Calculations on GeClBr (#12) (at 1 GPa) with r2SCAN+rVV10 yield a lowest optical phonon frequency at Γ (imaginary shown as negative) of 50.73 cm⁻¹.

With DFT (PBEsol), we obtain for CdZn3TeSe3 (Pm) a lowest optical phonon frequency at Γ (imaginary shown as negative) of 43.34 cm⁻¹.

With hybrid DFT (HSE06), we obtain for Ba2SeH2 (I4/mmm) (+0.5% biaxial strain in the (100) plane) a lowest optical phonon frequency at Γ (imaginary shown as negative) of 69.90 cm⁻¹.

Calculations on vanadium disulfide (VS2) (#194) (on the lattice of NbS2) with rVV10 yield a lowest optical phonon frequency at Γ (imaginary shown as negative) of -101.0 cm⁻¹.

With DFT (r2SCAN), we obtain for IrRuY (#74) (+1.5% biaxial strain in the (001) plane) a lowest optical phonon frequency at Γ (imaginary shown as negative) of 36.14 cm⁻¹.

Calculations on Sc4BS3 (#65) with DFT (PBEsol) yield a lowest optical phonon frequency at Γ (imaginary shown as negative) of 158.8 cm⁻¹, a λ of 0.225 and an electron MFP at 300 K of 11.27 nm.

With PET-MAD-S 1.6+D3(BJ) (machine-learned potential), we obtain for stannite Cu2HgSiTe4 (I-42m) a lowest optical phonon frequency at Γ (imaginary shown as negative) of 39.26 cm⁻¹.

With DFT (r2SCAN), we obtain for Lu4PbBaO8 (#38) a lowest optical phonon frequency at Γ (imaginary shown as negative) of 13.42 cm⁻¹, an average ε_∞ of 4.540 and an orientationally averaged refractive index in the long-wavelength limit of 2.131.